Computed values

crystal  space group  system  theory  remark  computed band gap Eg [eV]
triclinic Al5Ga3N4P4  P1, triclinic  -  PBEsol  doubtful: it relaxed to a cell whose proportions differ from the given one's by over 8%  0.25
monoclinic Sr2AuCu  P2_1/m, monoclinic  (100) facet, 11.5 Å thick film  HSE06  -  0.00
NiAuIn2  P-3m1  (10-10) surface, 3.6 Å film  BEEF-vdW  -  0.00
tetragonal CeOsSi3  I4mm, tetragonal  (100) facet, 6.2 Å thick film  PBEsol  -  0.00
monoclinic K3AgAu2As2  C2/m, monoclinic  -  PBEsol+D3  -  0.62
Pt6AgAu3Cu4  P1  -  r2SCAN  -  0.00
Zr3GaO  Cmcm  -  HISS  -  0.00
tetragonal Ta2Mo  I4/mmm, tetragonal  (110) facet, 9.1 Å thick film  rMS-RPBEl  -  0.00
cubic ZrIrCoZn  F-43m, cubic  (110) facet, 8.7 Å thick film  HSE06  -  0.00
hexagonal FrLuS2  P6_3/mmc, hexagonal  -  r²SCAN+SOC  -  2.38
hexagonal LaCu3Ge2  P6_3/mmc, hexagonal  (10-10) facet, 3.5 Å thick film  HSE12  -  0.00
orthorhombic FeCo5Al6  Cmmm, orthorhombic  (010) facet, 18.0 Å thick film  HISS  -  0.00
LaMnAl3  Pm-3m  -  HSE06  -  0.00
orthorhombic Y8C2Bi3Sb  Amm2, orthorhombic  -  PBEsol  -  0.00
SrPd2Sb2  -  film with its surfaces parallel to the (100) planes, thickness ≈ 14 Å  HISS  -  0.00
Hf3Si  Pm-3m  (111) surface, 12.2 Å film  r2SCAN  -  0.00
orthorhombic Co3Ga2Ge2  Immm, orthorhombic  -  PBEsol  -  0.00
triclinic CaCO3  P-1, triclinic  -  r²SCAN+rVV10  -  5.45
orthorhombic Ba2CaF6  Immm, orthorhombic  -  r2SCAN  -  7.29
tetragonal TaWGe2Si2  P4/mmm, tetragonal  (110) facet, 4.6 Å thick film  PBEsol  -  0.00
cubic KTlCl2  Fm-3m, cubic  (110) facet, 5.3 Å thick film  HSE06  -  4.99
BaNi3P2  C2/m  (100) surface, 19.8 Å film  WC  -  0.00
rhombohedral KIrS2  R-3m, rhombohedral  (11-20) facet, 9.3 Å thick film  HSE06  -  1.19
Zr4Pt4SnGeSi2  Pm  -  PBEsol  -  1.18